First-principles data

Within PBEsol+D3(BJ), a neutral Sb vacancy (site 4 of 4) in In2Al5Sb7 (space group I-4m2) (28-atom cell, from the pure elements) (remark: doubtful: it includes the strain energy of another functional's geometry) is found to have a ΔE_f of 3.08 eV.